r²SCAN run on AlAuPdZn (F4̄3m) finished: formation energy per atom = -0.52 eV atom⁻¹